Computed values

Calculations on the Cl$_{6}$Cs$_{2}$FeLi (110) surface (Fm$\bar{3}$m) (film 7.1 angstroms in thickness) with DFT-PBEsol (remark: not the ground state) yield a CBM depth below vacuum of 5.47 eV.
Calculations on the Ag$_{3}$Sn (100) surface (Imm2) (film 9.4 angstroms in thickness) with DFT-PBEsol yield a work function Φ of 4.34 eV.
With DFT-HSE06, we obtain for a (100)-oriented slab of CuO$_{2}$Sr (roughly 9 angstroms thick) a calculated E$_{g}$ of 0.00 eV.
Calculations on Y2MnAsO8 (I-4m2) with HISS yield a largest local spin magnetic moment μ$_{spin}$ of 1.671 μB.
With DFT-PBEsol, we obtain for CaCs$_{2}$SSe$_{3}$Zn$_{2}$ (Cm) a CBM effective mass of 0.25 m0.
Calculations on the $\mathrm{Zr_{Ca}}$ defect in AgCaZn$_{4}$ (F$\bar{4}$3m) (1 of 4 replaced) with DFT (LDA) (remark: doubtful: it includes the strain energy of another functional's geometry) yield a ΔE$_{sub}$ of 0.39 eV.
Calculations on the Ba$_{6}$InMg$_{2}$ (100) surface (Fmmm) (film 6.1 angstroms in thickness) with DFT-r2SCAN yield a work function Φ of 2.42 eV.
With PET-OMat-S+D3(BJ) (machine-learned potential), we obtain for tetragonal CdBeSi$_{2}$P$_{4}$ (I$\bar{4}$) a compression modulus of 89 GPa.
With DFT-r2SCAN, we obtain for the D0a NbNi$_{3}$ (001) surface (film 4.5 angstroms in thickness) a work function Φ of 4.20 eV.
Calculations on the $\mathrm{V_{Zr}}^{0}$ defect (6-fold site) in Ge$_{2}$Pd$_{4}$Si$_{2}$Zr$_{3}$ (C2/m) (33-atom supercell) with r2SCAN+D3(BJ)-ATM yield an average DOS within approximately ±0.4 eV of the Fermi level of 0.340 states/eV per atom.
Calculations on the (110) surface of ScHfCo2 (P4/mmm) (6.6 Å film) with DFT-PBEsol yield a calculated E$_{g}$ of 0.00 eV.
With DFT-r2SCAN, we obtain for the $\mathrm{S_{Cd}}^{0}$ defect (next to 1 S and 3 Se) in Cd$_{5}$S$_{2}$Se$_{4}$Zn (P31m) (36-atom supercell) a mean radial displacement of the defect's first coordination shell (positive outward) of 0.040 Å and a largest displacement of a host atom of 0.302 Å.
With PET-OMat-S (machine-learned potential), we obtain for B$_{8}$Cr$_{7}$Mo$_{8}$Ni (Cm) a formation enthalpy of -0.30 eV per atom.
With r2SCAN+rVV10, we obtain for a neutral Br vacancy (next to 3 Cd) in CdMnBr4 (R-3m) (24-atom cell) a mean radial displacement of the defect's first coordination shell (positive outward) of -0.113 Å and a largest displacement of a host atom of 0.129 Å.
Calculations on As$_{4}$Zn (P2$_{1}$/c) with DFT-HSE06 yield a calculated E$_{g}$ of 0.00 eV.
With DFT-HSE06, we obtain for the zinc oxide (110) surface (I4/m) (film 11.6 angstroms in thickness) an average nearest-neighbor distance of 1.909 Å, a film thickness (nucleus to nucleus) of 9.551 Å and a minimum atomic pair distance r$_{min}$ of 1.887 Å.
Calculations on the rubidium hydrosulfide (11$\bar{2}$0) surface (R3m) (film 7.7 angstroms in thickness) with DFT-HSE06 yield a surface energy of 0.18 J/m^2.
Calculations on the (110) surface of BaZrF6 (Cmme) (15.8 Å film) with DFT-HSE06 yield an ionization potential (IP) of 9.85 eV.
With r2SCAN-L, we obtain for the $\mathrm{Ca_{Mg}}$ defect in LaMgY (I4mm) (1 of 9 replaced) an average DOS within approximately ±0.4 eV of the Fermi level of 1.256 states/eV per atom.
Calculations on the $\mathrm{S_{O}}$ defect (next to 2 Pt) in Ca$_{2}$O$_{4}$Pt (Pbam) (1 of 16 replaced) with r2SCAN0 yield a calculated largest spacing between adjacent energy levels near the Fermi level of 3.421 eV and a calculated occupied-unoccupied gap of 3.421 eV.
With PBE0@PBE, we obtain for a neutral S-on-Te antisite in Zn2STe (R3m) (28-atom cell) a calculated largest spacing between adjacent energy levels near the Fermi level of 2.092 eV and a calculated occupied-unoccupied gap of 2.092 eV. Experimentally, undoped ZnS0.5Te0.5 (alloy) has a band gap of 2.36 eV.
Calculations on the $\mathrm{Ti_{Zr}}^{0}$ defect (site 2 of 2) in ordered Zr$_{0.5}$Ti$_{0.5}$N (P$\bar{3}$m1) (48-atom supercell, referenced to the pure elements) with vdW-DF3-opt1 (remark: doubtful: it includes the strain energy of another functional's geometry) yield a formation energy of 0.21 eV.
Calculations on the (110) surface of YMoN3 (P21/m) (8.9 Å film) with HISS+SOC yield a calculated E$_{g}$ of 2.88 eV.
With DFT-r2SCAN, we obtain for the (11$\bar{2}$0) surface plane of rubidium hexafluororuthenate(V) (R$\bar{3}$m) (film 3.9 angstroms in thickness) a CBM depth below vacuum of 6.16 eV.